| crystal | system | functional | remark | mean reaction energy (from zero up to this coverage) [eV] | mean reaction energy (from 0.9 per nm² up to this coverage) [eV] |
|---|---|---|---|---|---|
| OH-covered m-ZrO2(001) with 7.5 nm⁻² bridge-bonded OH, after one-for-one Br-for-OH exchange of 1.9 OH nm⁻² | reaction OH(surface) + HBr(g) → Br(surface) + H2O(g), periodic surface cell, 1.07 nm² in area | rev-vdW-DF2//r²SCAN+rVV10 | not checked against measurements | -0.03 | -0.11 |